First-principles data

## am-InGaZnO4, Ga atom (bonded to 4 O; 3.45 Å from the defect) at interstitial H (charge -1; as a hydroxyl; nearest metals Zn at 2.4 Å, Ga at 2.4 Å, Zn at 2.7 Å, In at 3.1 Å and In at 3.3 Å)
HSE06 on r2SCAN geometries results
remark: such values missed their lab check; a learned potential made the glass; metals trap two of the electrons, and in HSE06 such forms are almost never as stable as charge +1; includes a lasting rearrangement of the glass
⁷¹Ga quadrupole coupling C_Q (eQV_zz/h): -18.6 MHz

## amorphous mixed oxide of indium, gallium and zinc in the atomic proportions 1:2:1, Ga atom (bonded to 4 O; 3.93 Å from the defect) at interstitial H (charge -1; as a hydroxyl; nearest metals Zn at 2.3 Å, Zn at 2.4 Å, Ga at 2.5 Å, In at 2.7 Å and In at 3.0 Å)
HSE06 on r2SCAN geometries results
remark: such values missed their lab check; a learned potential made the glass; metals trap two of the electrons, and in HSE06 such forms are almost never as stable as charge +1
⁷¹Ga quadrupole coupling C_Q (eQV_zz/h): 6.5 MHz